Formula & Case & Method & Remark & Reaction energy from the separated reactants to the adsorbed products [eV] \\
\hline
bare W(110) & reaction Mo(PhEt)2 → C16H19Mo* + H* (by C-H scission; Mo(PhEt)2 = bis(ethylbenzene)molybdenum) at a full inhibitor layer of (dimethylamino)trimethylsilane (bound by SiMe3(NMe2) → SiC5H14N* + ½ H2; 2.0 per nm²), 1.48 nm² cell & optB88-vdW//r2SCAN+rVV10 & not checked against measurements; a structure isn't fully relaxed; other bonds change too; the inhibitors move aside, over an unknown barrier & 0.69 \\